{"formula": "Sr2InBi4", "sg": "P-4m2", "xc": "r2SCAN+rVV10", "reflectance (450 nm) [%]": 47, "reflectance (550 nm) [%]": 36, "reflectance (633 nm) [%]": 30, "reflectance (650 nm) [%]": 32}
{"formula": "MgCoIO6", "sg": "P312", "xc": "DFT-r2SCAN", "field gradient Vzz (Mg) [×10²¹ V/m²]": -0.33, "field gradient's asymmetry (Mg)": 0.00, "quadrupole coupling size (Mg) [MHz]": 1.57, "highest NQR line (Mg) [MHz]": 0.471, "field gradient Vzz (Co) [×10²¹ V/m²]": -0.83, "field gradient's asymmetry (Co)": 0.00}